Computed values

## Ag2Na2Cl3Br (Pmm2)
DFT (PBE) results
V/N: 23.5 Å³/atom

## tetragonal Tl2Ba2CuO6, biaxially strained by +1.5% in the (100) plane
DFT-LDA results
remark: doubtful
N(E) within ~0.4 eV of EF: 0.155 states/eV per atom